{"compound": "Au3Ag4In2", "space_group": "C2/m", "method": "HSE06 hybrid DFT", "volume [Å³ per atom]": 18.4}
{"compound": "W2Si3Ge", "space_group": "Amm2", "system": "+1.2% uniaxial strain along [100]", "method": "r2SCAN meta-GGA", "volume [Å³ per atom]": 14.0}
{"compound": "Sr2HgSn", "space_group": "Pm-3m", "method": "DFT (PBEsol)", "remark": "doubtful", "energy relative to the Fm-3m order [meV/atom]": 63.56}
{"compound": "RuCuAl", "space_group": "Imma", "method": "PET-OMat-S (machine-learned potential)", "shear modulus (Hill average) [GPa]": 80.71, "Young's modulus (Hill average) [GPa]": 208.7, "Poisson's ratio (Hill average)": 0.293, "longitudinal speed of sound in a polycrystal [km/s]": 5.848, "transverse speed of sound in a polycrystal [km/s]": 3.164, "elastic Debye temperature [K]": 445.4}